Simulation summary

BaReO3 (space group P6_3mc, #186) by MACE-MPA-0 (machine-learned potential) (remark: doubtful: it relaxed to a cell whose proportions differ from the given one's by over 8%) => lowest optical phonon frequency at Γ (imaginary shown as negative) -41.88 cm⁻¹
HfSiCSn (space group Pmm2, #25) by DFT-PBE => lowest optical phonon frequency at Γ (imaginary shown as negative) 58.28 cm⁻¹
Al2AsN (space group P4/mmm, #123), -4.5% [100] uniaxial strain, lateral dimensions fixed by DFT (r2SCAN) => lowest optical phonon frequency at Γ (imaginary shown as negative) -342.8 cm⁻¹
Zr3Nb3C4 (space group P3m1) by PET-OMat-S (machine-learned potential) => lowest optical phonon frequency at Γ (imaginary shown as negative) -47.54 cm⁻¹
W2Ta2Ge3Si5 (space group Pm) by SevenNet-0 (machine-learned potential) => lowest optical phonon frequency at Γ (imaginary shown as negative) 63.24 cm⁻¹
Cu3O2Se (space group P-6m2, #187) by SevenNet-l3i5 (machine-learned potential) => lowest optical phonon frequency at Γ (imaginary shown as negative) -76.23 cm⁻¹
GaBNP (space group P3m1, #156) by WC => lowest optical phonon frequency at Γ (imaginary shown as negative) 153.1 cm⁻¹
bismuth tellurium chloride (space group P6_3mc, #186) by PBE+D3(BJ) => lowest optical phonon frequency at Γ (imaginary shown as negative) 21.39 cm⁻¹
ordered InGa0.5Al0.5O3 (space group R3, #146) by SevenNet-0 (machine-learned potential) => lowest optical phonon frequency at Γ (imaginary shown as negative) 126.6 cm⁻¹
niobium monoarsenide (space group I4_1md, #109), uniaxial strain ε = +1.2% along [001] by SevenNet-l3i5 (machine-learned potential) => lowest optical phonon frequency at Γ (imaginary shown as negative) 127.7 cm⁻¹
Cs2CdS2O6 (space group R-3m) by DFT-PBEsol => lowest optical phonon frequency at Γ (imaginary shown as negative) 76.01 cm⁻¹
L12 Fe3Ga, uniaxial strain ε = -2.4% along [001] by WC => lowest optical phonon frequency at Γ (imaginary shown as negative) 189.8 cm⁻¹